bare CoSi2(111), ending in a Si-Co-Si trilayer, ordered monolayer of the carboxylic acid C9H18O2 (R-COOH → RCOO* + ½ H2, R = octyl), 3.28 molecules per nm², 2 per cell by r²SCAN+rVV10 on rev-vdW-DF2 geometries (remark: this kind of calculation missed its lab check; such changes were mostly too negative) => ΔWF upon coating -2.40 eV
InGaZnO4 (amorphous, surface OH: 6.9 nm⁻²), band of the C-C stretch of CH3 bonded to C (mixed with the rock of CH3 bonded to C; the higher in wavenumber of 2 such; one mode per cell) at the reacting site after the step O-AlMe(OiPr)* + H2O → O-Al(OH)(OiPr)* + CH4 (earlier: AlMe2(OiPr) monomer binds at O-H and loses Me as CH4), 1.2 nm² cell by GGA-PBEsol (remark: such values missed their lab check in r2SCAN+rVV10; one small patch, and a learned potential made the glass; the product may have lower forms) => ν̃_harm 1135 1/cm
a free-standing (110) film of 6 cation layers cut from tetragonal (P42/nmc) ZrO2, indexed on a 3.6 × 3.6 × 5.2 Å cell, with 2 × (O added as a peroxide) on each face per 26 Å² cell by r²SCAN on r²SCAN+rVV10 geometries (remark: not checked against measurements; it may have no barrier to the lower form; only metastable) => surface energy γ (mean of both faces, relative to the crystal and free O2 at 0 K) 1.9 J m-2, energy with respect to the bulk monoclinic (P21/c) phase and isolated O2 at 0 K 591.0 meV per cation, absolute value of the vacuum-level discontinuity across the film 0.01 eV
substitutional Ag on Cu sites at the θ-CuAl2 (112)[1-10] symmetric tilt boundary, 1.21 solute atoms per nm² by PBEsol + Landauer transport (remark: the same calculation in r2SCAN missed its lab check on pure metals' clean boundaries; may include another fault beside the boundary; a lower structure may exist; may not be converged) => ΔRA relative to the clean boundary 0.007 fΩ m², RA product 0.523 fΩ m², mean electron reflectivity 35.0 %, G/A (Landauer) 0.6684 ×10¹⁵ S/m²
aluminium nitride, (Sc_Al–N_i) defect complex, charge +1, spin 1, about Cs symmetry, nucleus: Al with 4 N at 1.86 to 1.90 Å, 4.34 Å from the atom with the most spin, mean of 2 alike by DD-PBE0 on HSE06 geometries (remark: the isotropic part lacks core polarization) => ²⁷Al isotropic hyperfine coupling constant 3.30 MHz, ²⁷Al dipolar hyperfine coupling b (A_∥ = a_iso + 2b) 0.53 MHz
H-terminated 4H-SiC(000-1) (one H per top C) with 9.2 H per nm² replaced by Br, 0.98 nm² cell by r²SCAN+rVV10 (remark: a rebuilt layer, which a real surface needn't reach; on the hexagonally stacked one of this polytype's two terraces; this method missed its lab check on level shifts) => shift of the vacuum level from the unmodified surface, relative to the potential deep in the slab 2.40 eV
(10-10) surface of fluorinated wurtzite-type ZnO, 11.9 F atoms/nm², ligand transfer F* + CF3COOH → CF3COO* + HF, which hands CF3COO to a top Zn atom (originally bonded to 4 F and 1 O), 1.34 nm² cell by r²SCAN+rVV10 (remark: the product has a lower form; the surface is metastable, as it has a lower form) => length of the newly formed O-Zn bond in the product 1.95 angstrom
zinc-blende CdTe (F-43m), interstitial O, in the lowest form on its migration path by HSE06 hybrid DFT (remark: a rival form or path lies close; not checked against measurements) => relaxation volume ΔV_rel of the 0 charge state 15.7 Å^3
monoclinic HfO2 (P21/c), Zr on Hf's site next to interstitial Cu, charge +1, atom: O with 1 Cu at 1.97 Å, 2 Hf at 2.14 to 2.16 Å and 1 Zr at 2.15 Å, 2.0 Å from the defect by r2SCAN meta-GGA => net Bader charge on O in the ground state -1.30 e, O Bader charge variation ΔQ with respect to the perfect lattice 0.00 e
the reaction CH3CH(CH3)OH* → CH3CH(CH3)O* + H* on Mo(110) precovered with 2.3 (Cp) per nm², 1.75 nm² cell by RPBE//rev-vdW-DF2 (remark: the reactant is unbound in this method, so this means little) => activation barrier relative to the adsorbed reactant 0.26 eV
amorphous In-Ga mixed oxide with a molar In-to-Ga ratio of 3:1, O atom (bonded to 3 In and 1 Ga; 3.91 Å from the defect) at interstitial H (charge -1; as H on metal; nearest metals In at 1.7 Å, In at 2.0 Å, In at 3.0 Å, In at 3.3 Å and In at 3.4 Å) by r2SCAN meta-GGA (remark: not checked against measurements; a learned potential made the glass; usually not the lowest form at this charge; without the cell's charged background, about 0.2 eV higher per unit of positive charge; with the core hole its sign may differ) => initial-state oxygen 1s core-electron binding energy minus its mean value in the film without defects -0.01 eV, defect-induced initial-state shift in the O 1s binding energy of the same atom -0.04 eV
amorphous In2O3, In atom (with a share of the trapped electrons; neighbours O at 2.11, 2.23, 2.23, 2.28 and 2.42 Å; nearest metal In at 3.22 Å; 1.95 Å from the defect) at an O vacancy (charge 0; the missing O was bonded to 4 In; nearest metals In at 1.8 Å, In at 1.9 Å, In at 2.2 Å, In at 2.9 Å and In at 3.5 Å) by HSE06 ΔSCF on r²SCAN geometries (remark: not checked against measurements; a learned potential made the glass; it may ionize in a larger cell) => In 3d XPS binding energy shift vs. the mean over In atoms in the defect-free film -0.58 eV
wurtzite Al0.67Sc0.33N(0001) thin-film capacitor with its top and bottom Nb(111) electrodes shorted together, 8 cation planes thick, ordered alloy with zigzag chains of the rarer cation, bcc Nb strained to fit the film, abrupt single-domain model by r²SCAN+rVV10 (remark: this method missed its lab check; the electrode is strained by up to 5.3%; includes any change in the interface's bonding) => n-type SBH difference between polarization states (away from minus toward the electrode) 0.21 eV, λ_eff 0.009 angstrom
bare Cu2O(111), etch step *Cu + *OH + HCl(g) → *Cu-Cl + H2O(g) (HCl turning OH into H2O; once the site has reacted with 1 HCl), 1.24 nm² cell by r²SCAN+rVV10 (remark: the surface is metastable, as it has a lower form) => energy of the highest occupied state of the initial slab, referenced to vacuum -5.25 eV, vacuum-referenced lowest unoccupied eigenvalue of the slab prior to the step -4.40 eV
unpassivated, adsorbate-free Si(001) surface, 2×1, reaction H2Se(g) → SeH* + H* (dissociative adsorption) at facing atoms of two dimer rows (bare Si and bare Si), 2.36 nm² cell by HSE06-D3(BJ)//r²SCAN+rVV10 (remark: not checked against measurements; a state with two lone dangling bonds may have a lower, spin-polarized form) => reaction energy relative to the separated reactants -2.50 eV
zircon-type hafnium orthosilicate, point defect Pt_i by r2SCAN meta-GGA => closest platinum–silicon distance, charge state -4 2.32 angstrom
amorphous In-Zn mixed oxide with a molar In-to-Zn ratio of 5:1, In atom (bonded to 6 O; 3.45 Å from the defect) at interstitial H (charge +1; as a hydroxyl; nearest metals In at 2.6 Å, In at 2.6 Å, In at 2.6 Å, In at 2.8 Å and In at 3.4 Å) by HSE06 on r²SCAN geometries (remark: such values missed their lab check, which had only other elements; a learned potential made the glass) => ¹¹⁵In C_Q 172 MHz
surface reaction CF3C(O)O_ads → CF3CO_ads + O_ads on single-crystal Ir(100) by rev-vdW-DF2 (remark: not checked against measurements) => energy of reaction with all species adsorbed separately -0.17 eV
amorphous In-Ga mixed oxide with a molar In-to-Ga ratio of 1:5, metal with a share of the trapped electrons at interstitial H (charge -1; with two electrons trapped on metals) by r²SCAN ΔSCF (remark: not checked against measurements; a learned potential made the glass; some sites may ionize in a larger cell; some sites aren't minima in HSE06; most sites include a lasting rearrangement of the glass; most sites are probably less stable than at charge +1) => 1σ width of the Ga 2p core-level shift (CLS) distribution for the 35 sites where that species is Ga 0.25 eV
hafnium zirconate (P21, #4), point defect Pt_Zr, an ordered alloy by DD-RSH-CAM (remark: spin-orbit coupling matters here, and is left out; less sure for a partly filled d or f shell; a charge may not be stable) => (0/-) defect level above the top of the valence band 3.39 eV, (0/-) defect level below the bottom of the conduction band 3.33 eV, (-/2-) defect level above the top of the valence band 3.62 eV, (-/2-) defect level below the bottom of the conduction band 3.10 eV
sinoite (disilicon dinitride oxide), vanadium-on-Si substitution, charge 0, spin 1/2, about C1 symmetry, nucleus: Si with 1 O at 1.62 Å and 3 N at 1.71 to 1.73 Å, 3.07 Å from the atom with the most spin by PBEsol on HSE06 geometries => net unpaired spin inside the atomic Voronoi polyhedron 0.004 electrons
reaction of MoF5 with SiH2Cl2 to form Mo(SiHCl2)F4 and HF in the gas phase by transition-state theory with Eckart tunneling on CCSD(T)//ωB97X-D3(BJ) (remark: not checked against measurements; its basis overbinds saddles with such heavy atoms, so the barrier is probably too low) => common logarithm of the high-pressure limiting rate coefficient in cm³ molecule⁻¹ s⁻¹ at 100 °C -35.7, common logarithm of the high-pressure limiting rate coefficient in cm³ molecule⁻¹ s⁻¹ at 200 °C -31.3, common logarithm of the high-pressure limiting rate coefficient in cm³ molecule⁻¹ s⁻¹ at 300 °C -28.4, common logarithm of the high-pressure limiting rate coefficient in cm³ molecule⁻¹ s⁻¹ at 400 °C -26.3
monolayer WSe2, etch step ClF3(g) → ClF2 (near the surface, with no covalent bond to it) + F (on 1 Se), where the ClF2 is held as an anion (ClF3 breaking its Cl-F bond), 1.51 nm² cell by r²SCAN+rVV10 (remark: charges from the smooth valence density) => QTAIM charge of the reacting Se atom in the transition state -0.51 e, QTAIM charge of the reacting Cl atom in the transition state 0.97 e, QTAIM charge of the reacting F atom in the transition state -0.41 e
the reactant complex of the gas-phase abstraction W((CH3)3CN)2(N(CH3)2)2 + CH3 → W((CH3)3CN)2(CH3NCH2)(N(CH3)2) + CH4, doublet by PW6B95-D3(BJ)//ωB97X-D3(BJ) (remark: not checked against measurements) => ΔH_298 with respect to the isolated reactants -10.6 kJ/mol
h-BN (P63/mmc), C on N's site next to a vacancy of B, at the measured lattice, charge -1, spin 1/2, about C1 symmetry, nucleus: B with 3 N at 1.42 to 1.47 Å, 2.4 Å from the atom with the most spin by DD-PBE0 on HSE06 geometries (remark: a lower, rearranged state exists) => isotropic hyperfine parameter a for ¹¹B 0.53 MHz, A_dip(¹¹B) (A∥ = A_iso + 2A_dip) 1.67 MHz, nuclear quadrupole coupling constant of ¹¹B 3.71 MHz, net unpaired spin inside the atomic Voronoi polyhedron 0.029 electrons
α-Al2O3 (R-3c), Ta on Al's site, charge -1, spin 3/2, about C3 symmetry, nucleus: O with 4 Al at 1.85 to 2.00 Å, 3.23 Å from the atom with the most spin, mean of 3 alike by PBEsol on HSE06 geometries => isotropic hyperfine parameter a for ¹⁷O -2.21 MHz, A_dip(¹⁷O) (A∥ = A_iso + 2A_dip) -0.50 MHz, oxygen-17 quadrupole coupling constant (QCC) 2.14 MHz, net unpaired spin inside the atomic Voronoi polyhedron 0.018 electrons
amorphous multicomponent oxide with In, Ga and Zn cations in a mole ratio of 1:1:2, Ga atom (bonded to 4 O; 2.54 Å from the defect) at interstitial H (charge -1; as H on metal; nearest metals Zn at 1.6 Å, Zn at 1.9 Å, Ga at 2.5 Å, Zn at 2.6 Å and Ga at 3.0 Å) by HSE06 on r²SCAN geometries (remark: such values missed their lab check; a learned potential made the glass; usually not the lowest form at this charge) => ⁷¹Ga quadrupole coupling constant (C_Q) -23.3 MHz
CH3CH(CH3)NCHCNCH(CH3)CH3/CoSi(100) adsorption system (Co/Si-terminated, precovered with 12.8 Si atoms nm⁻²), 1.56 nm² cell by rev-vdW-DF2 (remark: this method missed its lab check on clean surfaces) => ΔE_form with CH4, NH3 and H2 gases as the energy reference 5.92 eV, shift in adsorption energy vs. the clean surface (positive if weaker) 0.42 eV
substitutional In on the Mo site in amorphous MoN, mean over sites by RPBE on r²SCAN geometries (remark: not checked against measurements; a learned potential made the glass; some hops end in hardly any well; only 2 sites gave a value; sites were chosen for an easy hop of the host's atom) => vacancy-hop activation energy relative to Mo self-diffusion (migration barrier difference minus binding energy) -2.21 eV
amorphous multicomponent oxide with In, Ga and Zn cations in a mole ratio of 2:3:1, O atom (bonded to 1 Ga and 2 Zn; 3.25 Å from the defect) at an O vacancy holding two H (charge +2; as one H on metal and a hydroxyl; the missing O was bonded to 1 In and 2 Ga; nearest metals Ga at 1.9 Å, In at 1.9 Å, Ga at 3.1 Å, Ga at 3.2 Å and Ga at 3.6 Å) by r2SCAN meta-GGA (remark: not checked against measurements; a learned potential made the glass; includes a lasting rearrangement of the glass; without the cell's charged background, about 0.2 eV higher per unit of positive charge; with the core hole its sign may differ) => initial-state oxygen 1s core-electron binding energy minus its mean value in the film without defects -0.88 eV, defect-induced initial-state shift in the O 1s binding energy of the same atom -0.06 eV
out-diffusion of nitrogen at the stepped (10-15) surface of ruthenium, 1.0 N atoms/nm², from its most stable site 2.15 to 4.3 Å deep to that up to 2.15 Å deep by rev-vdW-DF2 + harmonic transition-state theory (remark: this method missed its lab check) => log10 k (k in s⁻¹) at 200 °C 0.9, log10 k (k in s⁻¹) at 300 °C 3.0, log10 k (k in s⁻¹) at 400 °C 4.5
Ta atom occupying one Al site at a Σ11 (113)/[1-10] symmetric tilt grain boundary in Cu3Au-type Al3Sc, one solute atom per 1.11 nm² by r2SCAN meta-GGA (remark: not checked against measurements) => Rice-Wang embrittlement energy per solute atom, signed negative for embrittlers and positive for cohesion enhancers, solute at its lowest-energy site on either fracture surface 0.25 eV, Δ(2γ_int), solute at its most stable site on either fracture surface 0.04 J m-2, FS segregation energy of the solute from a substitutional site in bulk Al3Sc, minimum-energy site on either fracture surface (negative = bound) -0.11 eV